Compound	System	Theory	Remark	¹⁷O NMR quadrupolar coupling magnitude abs(C_Q), averaged over 8 sites [MHz]	¹⁷O NMR quadrupolar coupling magnitude abs(C_Q), lowest of 8 sites [MHz]	Highest absolute value of C_Q(¹⁷O) across 8 sites [MHz]	¹⁷O C_Q magnitude std. dev. (1σ, 8 sites) [MHz]
low-density non-crystalline InGaZnO4 (mass density 5.53 g/cm³)	O atom (of those within 4 Å) whose 1s level changes most at an O vacancy holding two H (charge 0)	HSE06 on r²SCAN geometries	such values missed their lab check; a learned potential made the glass; some sites aren't minima in HSE06; some sites include a lasting rearrangement of the glass	4.24	2.36	5.96	1.32